At the the Bethe-Salpeter equation (on r²SCAN's bands, from G0W0's gap) level, tetragonal Br2Na4O (#139) (gap: G0W0) shows a theoretical E_opt (lowest bright exciton, QP gap from G0W0) of 3.98 eV.